| Compound | System | Method | Remark | Result |
|---|---|---|---|---|
| a regular Si-Si bond with added H and Cl near the interface of Si4O5N2 on Si(001) | 1.0 Å into the Si from interface 1 | HISS | one site in one model; one charge is only metastable; the defect moves or rebonds away from this site; the same calculation in HSE06 missed its lab check | defect level (0/-2) above E_V of silicon 2.21 eV |
| W on Si's site near the interface of SiO2 on Si(001) (model 3) | 1.4 Å into the amorphous SiO2 from interface 2, at a site bonded to 4 O | hybrid DFT (HSE06) | one site in one model; this method missed its lab check | defect level (+1/0) above E_V of silicon 0.25 eV; thermodynamic transition level (+1/0), energy below the conduction band minimum of Si 0.88 eV; E_t − E_v (+1/0), a-SiO2 4.31 eV; E_CBM(a-SiO2) − ε(+1/0) 3.16 eV |
| O vacancy with 2 H atoms added near the interface between HfO2 and Si(001) | 6.5 Å into the amorphous HfO2 from interface 1, the upper (001) face of Si against HfO2 | HISS | one site in one model; a metastable level in HSE06; the passivant doesn't stay bonded at the defect; an unsure charge correction; its depth differs with its charge; the same calculation in HSE06 missed its lab check | defect level (+4/+3) above E_V of silicon 0.78 eV |
| H interstitial near the interfaces of HfO2 on SiO2 on Si(110) | 1.2 Å into the Si from interface 1, the upper (110) face of Si against SiO2, bonded to 1 O at charge +1, bonded to 1 Si at charge -1 | TASK | one site in one model; a metastable level in HSE06; its depth differs with its charge; the same calculation in HSE06 missed its lab check | defect level (+1/0) above E_V of silicon 0.71 eV; defect level (0/-1) above E_V of silicon 0.74 eV |
| Si3N4/Si(111) interface with a nearby nitrogen vacancy | 1.2 Å into the amorphous Si3N4 from interface 1, at a site bonded to 3 Si | hybrid DFT (HSE06) | one site in one model; a metastable level; this method missed its lab check | defect level (0/-1) above E_V of silicon 0.05 eV; thermodynamic transition level (0/-1), energy below the conduction band minimum of Si 1.07 eV; E_t − E_v (0/-1), a-Si3N4 1.54 eV; E_CBM(a-Si3N4) − ε(0/-1) 2.90 eV |
| silicon monovacancy near the interface of Si2N2O with the (001) face of silicon | 3.5 Å into the Si from interface 2, at a site bonded to 4 Si | TASK | one site in one model; includes a wider rearrangement of the stack; the carrier is trapped on other atoms nearby; the same calculation in HSE06 missed its lab check | defect level (-1/-2) above E_V of silicon 0.76 eV |
| an O vacancy near the interface of ZrO2/SiO2 on Si(001) | 0.4 Å into the amorphous SiO2 from interface 3, the second interface of SiO2 with ZrO2, at a site bonded to 1 Si + 2 Zr | hybrid DFT (HSE06) | one site in one model; one charge is only metastable; this method missed its lab check | defect level (+2/0) above E_V of silicon -0.11 eV; thermodynamic transition level (+2/0), energy below the conduction band minimum of Si 1.23 eV; E_t − E_v (+2/0), a-ZrO2 3.19 eV; E_CBM(a-ZrO2) − ε(+2/0) 1.87 eV; E_t − E_v (+2/0), a-SiO2 3.74 eV; E_CBM(a-SiO2) − ε(+2/0) 3.74 eV |
| H interstitial near the Si(001) interface with Al2O3 | 0.0 Å into the amorphous Al2O3 from interface 2, the lower (001) face of Si against Al2O3, bonded to 1 Si at charge +1, bonded to 1 Si at charge -1 | DFT (r2SCAN) | one site in one model; a metastable level in HSE06; its rebonding leaves an atom further out short of a bond; the same calculation in HSE06 missed its lab check | defect level (+1/0) above E_V of silicon 0.72 eV |